## Mn substituting for Al at the Σ5 (310)[001] symmetric tilt grain boundary in θ-CuAl2, solute coverage 2.2 atoms/nm²
DFT-r2SCAN results
remark: may include another fault beside the boundary
minimum Mn–Al separation: 2.68 angstrom
minimum Mn–Cu separation: 2.89 angstrom
net atomic charge of the Mn solute from Bader analysis: 0.25 e
GB expansion along the plane normal, referenced to the clean GB: -0.02 angstrom
Mn impurity moment: 3.83 μB